At the r2SCAN level, a neutral In self-interstitial (In_i) in CuIn2O4 (space group Fd-3m, #227) (calculated in a cell of 28 atoms) (remark: doubtful) shows a density of states within about 0.4 eV of the Fermi energy of 0.154 states/eV per atom and a spin polarization near E_F of -85.56 %.

At the PBE level, GaIn2H9 (space group P-3m1, #164) shows a density of states within about 0.4 eV of the Fermi energy of 0.112 states/eV per atom.

At the LDA level, As on the C site (As_C) (site 1 of 2) in CSi3 (space group P3m1, #156) (substitution level 1/8) shows a density of states within about 0.4 eV of the Fermi energy of 0.153 states/eV per atom.

According to r2SCAN, pyrite CuS2 has a density of states within about 0.4 eV of the Fermi energy of 0.472 states/eV per atom.

At the LDA level, TaWSi4 (space group P-1, #2) shows a density of states within about 0.4 eV of the Fermi energy of 0.235 states/eV per atom.

At the rVV10 level, a neutral Ti-site vacancy (V_Ti) in TiTaRe2 (space group Fm-3m, #225) (calculated in a cell of 32 atoms) shows a density of states within about 0.4 eV of the Fermi energy of 0.707 states/eV per atom.

According to PBE, Nb3CN2 (space group I4/mmm, #139) has a density of states within about 0.4 eV of the Fermi energy of 0.452 states/eV per atom.

At the PBEsol level, Nb on the Ti site (Nb_Ti) (next to 6 N) in Ti4CN3 (space group Pm-3m, #221) (doped with 25% niobium) shows a density of states within about 0.4 eV of the Fermi energy of 0.368 states/eV per atom.

At the r2SCAN+SOC level, As substituting for Ge (site 4 of 4) in Si3CGe2 (space group Cm) (25% As) shows a density of states within about 0.4 eV of the Fermi energy of 0.171 states/eV per atom.

According to PBEsol, Si on the Ge site (Si_Ge) (next to 3 Ge and 1 Sn) in SnGe2C (space group R3m, #160) (substitution level 1/14) has a density of states within about 0.4 eV of the Fermi energy of 0.080 states/eV per atom.

At the PBEsol level, NbTaSi2 (space group Pmm2) shows a density of states within about 0.4 eV of the Fermi energy of 0.402 states/eV per atom.

According to PBE+D3(BJ), ZrSnS2Te2 (space group P3m1, #156) has a density of states within about 0.4 eV of the Fermi energy of 0.298 states/eV per atom.